First-principles data

Task: estimate the r2SCAN+rVV10 result for KAuS5 [Ibam].
Answer: heat of formation -0.4 eV atom⁻¹

Q: What does r²SCAN give for MgAuAl [F-43m]?
A: The heat of formation is -0.5 eV atom⁻¹.

Task: estimate the r2SCAN+rVV10 result for InGaS2 [C2/c].
Answer: heat of formation -0.7 eV atom⁻¹

Task: estimate the r²SCAN result for Cr3Mn2ZnSi9 [I4mm].
Answer: heat of formation -0.2 eV atom⁻¹

Task: estimate the r2SCAN+rVV10 result for NaBe2(BO3)F2 [Cc].
Answer: heat of formation -3.0 eV atom⁻¹

Q: What does r²SCAN give for Li2RuO3 [C2/m]?
A: The heat of formation is -1.7 eV atom⁻¹.

When Ca3B2N4 (phase not stated) is measured, the formation enthalpy is -1.2231 eV/atom (298 K, oxide melt solution calorimetry).
Q: What does r²SCAN give for Ca3B2N4 [Pm-3m]?
A: The heat of formation is -1.3 eV atom⁻¹.

In experiments on Al2O3 (corundum (α), R-3c), the formation enthalpy is -399.09 kcal/mol (298 K).
Task: estimate the GGA-PBEsol result for Al2O3 [Pbcn].
Answer: heat of formation -3.0 eV atom⁻¹

In the lab, GeS2 (phase not stated) shows a formation enthalpy of -125.4 kJ/mol (298 K).
Task: estimate the r2SCAN+D4 result for GeS2-II.
Answer: heat of formation -0.4 eV atom⁻¹

Q: What does r²SCAN give for Sr2Cd [I4/mmm]?
A: The heat of formation is -0.2 eV atom⁻¹.

Q: What does GGA-PBEsol give for CaMgIn2 [Fm-3m]?
A: The heat of formation is -0.3 eV atom⁻¹.

Q: What does r²SCAN give for LiCaMg [Cmcm]?
A: The heat of formation is -0.1 eV atom⁻¹.

Task: estimate the r2SCAN+rVV10 result for ZrCuSiP [P4/nmm].
Answer: heat of formation -0.8 eV atom⁻¹

Task: estimate the r2SCAN+rVV10 result for CoSb2O3Br2 [P-1].
Answer: heat of formation -1.2 eV atom⁻¹

Q: What does r2SCAN+D4 give for LiAu2PS4 [I222]?
A: The heat of formation is -0.4 eV atom⁻¹.

Q: What does r2SCAN+rVV10 give for TlAg2AlTe4 [I-4]?
A: The heat of formation is -0.3 eV atom⁻¹.

Task: estimate the r2SCAN+rVV10 result for CaAuSi [P63/mmc].
Answer: heat of formation -0.7 eV atom⁻¹

Q: What does r²SCAN give for ordered Cs2K0.5Li0.5GaF6 [R-3m]?
A: The heat of formation is -3.1 eV atom⁻¹.

Task: estimate the r2SCAN+rVV10 result for BaGeAs2 [I-42d].
Answer: heat of formation -0.7 eV atom⁻¹

Task: estimate the r²SCAN result for LaNb4O6 [P4/mmm].
Answer: heat of formation -2.6 eV atom⁻¹

Experiment gives SiO2 (α-quartz, P3121) a formation enthalpy of -911 kJ/mol (298 K).
Q: What does r²SCAN give for SiO2 [C2/m]?
A: The heat of formation is -3.0 eV atom⁻¹.

Q: What does rev-vdW-DF2 give for ScSCl [Pmmn]?
A: The heat of formation is -2.2 eV atom⁻¹.

Q: What does r2SCAN+rVV10 give for ThCr2Si2-type BaZn2P2?
A: The heat of formation is -0.8 eV atom⁻¹.

Q: What does r²SCAN give for KGe [Cmcm]?
A: The heat of formation is -0.2 eV atom⁻¹.